First-principles data

| compound | symmetry | case | functional | remark | result |
|---|---|---|---|---|---|
| Bi3SbTe6 | R-3m | Ta_i center, chemically ordered alloy | DFT-HSE06 | a lower state may be missing; a charge may not be stable; a further charge may be stable; this method missed its lab check | highest stable defect charge state 5 e |
| diamond cubic silicon | Fd-3m | Al_Si-S_Si complex, net spin moment: 0 μB for charge +1, 1 μB for charge 0 | HISS | this method missed its lab check | (+/0) CTL above the VBM 1.10 eV; (+/0) CTL below the CBM 0.31 eV |